{"formula": "AgBSe₂", "sg": "P2₁", "xc": "r²SCAN+rVV10 shifted to the HSE06 gap", "calculated absorption threshold measured from the band-gap energy [eV]": 0.45, "optical absorption edge at 10 μm⁻¹ (direct transitions only) [eV]": 2.79, "coefficient of direct absorption for 589 nm light [per μm]": 0.92, "ideal PCE at 0.5 μm absorber thickness (direct transitions only) [%]": 20.3}
{"formula": "IrCoBaO₆", "sg": "P312", "xc": "HSE06", "largest absolute integrated magnetization in any O atomic sphere [Bohr magnetons]": 0.12}
{"formula": "Sc4RuRh2", "sg": "R-3m", "xc": "r2SCAN", "rigidity modulus [GPa]": 36.3, "Young's modulus (Y) [GPa]": 98.6, "Poisson ratio": 0.36, "mass density [g/cc]": 6.22, "bulk modulus [GPa]": 115, "universal anisotropy index A^U": 1.7}
{"formula": "K₂SCl₄", "sg": "I4/mmm", "xc": "r²SCAN+rVV10", "conduction-band effective mass [m0]": 0.84}
{"formula": "Sn₄GaIn₇", "sg": "C2/m", "xc": "r2SCAN", "Bader partial charge averaged over In sites [e]": 0.12, "Bader partial charge averaged over Ga sites [e]": -0.17, "Bader partial charge averaged over Sn sites [e]": -0.16}
{"formula": "La₅Si₃O", "sg": "I4/mcm", "xc": "r2SCAN", "Bader partial charge averaged over La sites [e]": 1.35, "Bader partial charge averaged over Si sites [e]": -1.79, "Bader partial charge averaged over O sites [e]": -1.39}
{"formula": "CH6F6N3P", "sg": "R-3m", "xc": "r²SCAN+rVV10", "bulk modulus divided by modulus of rigidity": 2.41, "longitudinal acoustic velocity [km s⁻¹]": 3.89, "vt [km s⁻¹]": 2.01, "mean sound velocity vm [km s⁻¹]": 2.25, "characteristic Debye temperature Θ [K]": 324, "theoretical minimum κL [W/(m K)]": 1.0}
{"formula": "Ba(OH)₂·H₂O", "sg": "Pmc2₁", "xc": "r²SCAN + SOC", "energy separation of the spin-split valence bands [meV]": 6, "α (VB spin splitting) [eV Å]": 0.12, "magnitude of the conduction-band spin splitting [meV]": 0.00}
{"formula": "KGdS2", "sg": "R-3m", "xc": "r²SCAN+rVV10", "bulk modulus divided by modulus of rigidity": 1.55, "longitudinal acoustic velocity [km s⁻¹]": 4.63, "vt [km s⁻¹]": 2.73, "mean sound velocity vm [km s⁻¹]": 3.02, "characteristic Debye temperature Θ [K]": 303, "theoretical minimum κL [W/(m K)]": 0.64}
{"formula": "C₇H₁₉Cl₂CuN₃", "sg": "P-1", "xc": "r²SCAN+rVV10", "zz component of the Cu electric-field-gradient tensor in its principal axis system [×10²¹ V/m²]": -10.8, "copper electric field gradient (EFG) asymmetry parameter": 0.20, "abs(CQ) for Cu [MHz]": 57.4, "highest nuclear quadrupole resonance frequency of copper [MHz]": 28.9}
{"formula": "C₂₈H₂₈O₂P₂", "sg": "P-1", "xc": "r²SCAN+rVV10 shifted to the HSE06 gap", "589 nm refractive index for polarization 44° off the c-axis": 1.73, "RI at 589 nm (vibration direction 36° from b)": 1.80, "refractive index at 589 nm in a direction 47° from the a axis": 1.93}
{"formula": "In₃IrLa₄", "sg": "P4/mmm", "xc": "r2SCAN", "σ_abs/V for a small spherical nanoparticle in water at λ = 400–700 nm [μm²/μm³]": 18, "σ_abs/V for a small spherical nanoparticle in water at λ = 700–1350 nm [μm²/μm³]": 5.8}